{"formula": "Ti3Cu2Al4", "sg": "C2/m", "xc": "DFT (PBEsol)", "volume per atom [Å3/atom]": 14.8}
{"formula": "InGaS2", "sg": "P63mc", "xc": "rev-vdW-DF2", "volume per atom [Å3/atom]": 24.2}
{"formula": "K2TaBr4I2", "sg": "I4/mmm", "xc": "r2SCAN meta-GGA", "volume per atom [Å3/atom]": 35.2}
{"formula": "RbNbCl6", "sg": "R-3", "xc": "PET-OMAD-S (machine-learned potential)", "volume per atom [Å3/atom]": 27.7}
{"formula": "LaNi3Si2", "sg": "P63/mmc", "xc": "r2SCAN meta-GGA", "volume per atom [Å3/atom]": 15.4}
{"formula": "Ba2HgAsBi", "sg": "Cmc21", "xc": "SevenNet-l3i5+D3(BJ) (machine-learned potential)", "volume per atom [Å3/atom]": 34.7}
{"formula": "Cd2Zn3HgS5Te", "sg": "P1", "xc": "DFT (PBEsol)", "volume per atom [Å3/atom]": 23.2}
{"formula": "LaTa2Ge2C", "sg": "P4/mmm", "xc": "PET-MAD-S 1.6 (machine-learned potential)", "volume per atom [Å3/atom]": 17.9}